Computed values

phosphorus pentasulfide (P2S5) (space group C2/c, monoclinic), Ge_P, sublattice concentration 1/8 | r2SCAN0 (remark: doubtful) | calculated largest spacing between adjacent energy levels near the Fermi level 2.002 eV